Calculated properties

Task: estimate the HSEsol result for orthorhombic Pd9AlIn2 (Immm, orthorhombic) ((001) plane strained biaxially by +2.4%).
Answer: average volume per atom 15 Å³/atom